Calculated properties

r2SCAN gives niobium gallium carbide MAX phase a vibrational Helmholtz energy A$_{vib}$ at 50 K of 53 meV/atom, a vibrational Helmholtz energy A$_{vib}$ at 100 K of 51 meV/atom, a vibrational Helmholtz energy A$_{vib}$ at 200 K of 39 meV/atom, a vibrational Helmholtz energy A$_{vib}$ at 298 K of 18 meV/atom, a vibrational Helmholtz energy A$_{vib}$ at 600 K of -86 meV/atom and a vibrational Helmholtz energy A$_{vib}$ at 1000 K of -280 meV/atom.

r2SCAN predicts that half-Heusler BiHfRh (temperature: 300 K) has a 50% quantile of the κ$_L$-weighted phonon frequency distribution of 57 cm⁻¹ and a 90% quantile of the κ$_L$-weighted phonon frequency distribution of 123 cm⁻¹.

r2SCAN predicts that La$_3$N$_6$Ta$_2$ (#139) has a sum of the elastic compliance constants s$_{11}$ and s$_{12}$ at 0 K of 2.75 1/TPa, an elastic compliance constant s$_{13}$ at T = 0 K of -1.04 1/TPa and an elastic compliance constant s$_{33}$ at T = 0 K of 4.59 1/TPa.

r2SCAN + spin-orbit coupling predicts that hole transport in silicon monosulfide (#36) (remark: The undoped crystal's own electrons and holes change the coefficient by 10 μV/K or more up to 10¹⁹ per cm³ at 600 K and up to 10¹⁹ at 900 K, and the second set's often at heavier doping and lower temperature too. Those values, of which some even have their sign reversed, hang on the gap, and on giving electrons and holes the same relaxation time. r2SCAN usually makes a gap too narrow. HSE06 gives these bands a gap of 0.83 eV) has a S at carrier concentration 1e+18 cm⁻³ and T = 900 K of -52 μV/K, a S at carrier concentration 1e+19 cm⁻³ and T = 900 K of 99 μV/K, a S at carrier concentration 1e+20 cm⁻³ and T = 900 K of 208 μV/K and a S at carrier concentration 1e+21 cm⁻³ and T = 900 K of 71 μV/K.

r2SCAN+rVV10 predicts that ordered Hg$_{0.25}$Zn$_{0.75}$Te (#31) has a single-axis rms displacement u$_{rms}$ (Hg, 298 K) of 0.157 Å, a single-axis rms displacement u$_{rms}$ (Zn, 298 K) of 0.130 Å and a single-axis rms displacement u$_{rms}$ (Te, 298 K) of 0.114 Å.

r2SCAN predicts that B$_2$CaHfO$_6$ (#148) has a vibrational Helmholtz energy A$_{vib}$ at 50 K of 96 meV/atom, a vibrational Helmholtz energy A$_{vib}$ at 100 K of 95 meV/atom, a vibrational Helmholtz energy A$_{vib}$ at 200 K of 87 meV/atom, a vibrational Helmholtz energy A$_{vib}$ at 298 K of 74 meV/atom, a vibrational Helmholtz energy A$_{vib}$ at 600 K of 2 meV/atom and a vibrational Helmholtz energy A$_{vib}$ at 1000 K of -144 meV/atom.

r2SCAN gives Ca$_3$Li$_4$N$_6$Si$_2$ (#12) a ΔE$_{hull}$ of 0.0 meV/atom, a cohesive energy of 4.53 eV per atom and a density ρ of 2.87 g/cm3.

HSE06 + spin-orbit coupling predicts that hole transport in Ca$_6$SSe$_5$ (#12) has a largest ratio of power factor to scattering time at room temperature of 5.6 ×10¹⁰ W/(m K² s), a largest ratio of power factor to scattering time at 600 K of 15 ×10¹⁰ W/(m K² s) and a largest ratio of power factor to scattering time at 900 K of 29 ×10¹⁰ W/(m K² s).

r2SCAN+U gives Gd$_2$NiO$_4$ (#139) an average volume per atom of 12.3 A^3/atom.

r2SCAN predicts that La$_2$Rh$_3$Si$_5$ (#72) has a resistivity ρ at 300 K of 110.0 μΩ·cm.

r2SCAN predicts that strontium hexahydroxozincate (#14) has an electron Fröhlich parameter α$_e$ of 3.60, a stabilisation energy of the electron polaron of 157 meV, an e⁻ polaron eff. mass of 0.92 m_e, a dimensionless Fröhlich hole–phonon coupling constant of 12.3 and a mean polar LO phonon energy of 41 meV.

HSE06 + spin-orbit coupling predicts that electrons in K3Y(BO3)2 (Pnnm) has a largest ratio of power factor to scattering time at room temperature of 3.2 ×10¹⁰ W/(m K² s), a largest ratio of power factor to scattering time at 600 K of 8.9 ×10¹⁰ W/(m K² s) and a largest ratio of power factor to scattering time at 900 K of 16 ×10¹⁰ W/(m K² s).

r2SCAN+U gives O$_9$Ti$_3$V$_2$ (#15) (temperature: 600 K) a cubic anharmonic force as a percentage of the harmonic force at classical thermal displacements of 21, a Γ$_{4ph}$ as a percentage of Γ$_{total}$ for heat-carrying phonons of 12 and a percentage of κ$_{lat}$ carried by phonon coherences of 36.

r2SCAN predicts that gallium arsenide has a mean on-site interatomic force constant (IFC) for Ga of 152 N/m and a mean on-site interatomic force constant (IFC) for As of 181 N/m.

PBEsol + spin-orbit coupling predicts that beta-LiSn has a plasma frequency along the a axis of 4.7 eV and a plasma frequency ω$_p$ along c of 4.6 eV.

r2SCAN+U gives gadolinium chromite (#62) (temperature: 300 K) a median mean free path Λ of thermal energy carriers of 95 nm, a v$_{median}$ of heat-carrying phonons of 3.2 km/s and a thermal-conductivity-weighted median phonon lifetime of 28 ps.